a mean-field microkinetic model on r2SCAN+rVV10//rev-vdW-DF2 (worse than guessing on published processes) predicts that thermal ALD of Rh on Rh(111) from Rh(CH2CHCHCH2)Cp, then H2 (doses: 10 Pa for 2 s then 100 Pa for 10 s, with 5 s purges) (remark: this model missed its lab check; the precursor already loosens a ligand as it lands; the model has no sink for the precursor's carbon, so any that stays limits growth; no sign that the precursor is stable; the slab's lower magnetic state isn't used; the window has gaps) has a highest temperature of the ALD window (scanned from 50 to 400 °C) of 400 °C.